Calculated properties

With r²SCAN-D4/SMD//B3LYP-D4, we obtain for the aqueous oxidation of the Ge-H bond of GeH3-H by peracetic acid with HF (3 further explicit waters, etchant at 1 mol/L, its parts already together, one-step oxidation) (remark: this method missed its lab check; B3LYP-D4 and ωB97M-V disagree, so the saddle may be misplaced; ωB97M-V's barriers for Ge and SiGe are far above those from measured etch rates) a Gibbs energy of activation at 25 °C taken as the largest increase from the reactants or any preceding minimum of 70.3 kJ/mol and a lg(k/s⁻¹) per bond from Eyring theory at 25 °C and c(preassociated etchant) = 1 mol/L of 0.5.